Computed values

Task: estimate the PET-OMat-S (machine-learned potential) result for Mg3Y6Cu2Ni (Cmmm) (remark: without LO-TO splitting).
Answer: top zone-centre optical mode 230 cm⁻¹